Calculated properties

1. adsorbate-free GaN(10-10), recoil ejection of N from the surface, kick along the outward normal to the N atom, which has 3 N-Ga bonds to the surface and is outermost, 0.99 nm² cell at 0 K, one trajectory after a recoil of 8.135 eV: r²SCAN molecular dynamics kinetic energy of N along the surface normal at t = 5.2 fs 7.00 eV, kinetic energy of N along the surface normal at t = 11.2 fs 4.32 eV, kinetic energy of N along the surface normal at t = 17.76 fs 2.62 eV, kinetic energy of N along the surface normal at t = 27.1 fs 1.86 eV, kinetic energy of N along the surface normal at t = 37.62 fs 1.31 eV, kinetic energy of N along the surface normal at t = 51.27 fs 0.86 eV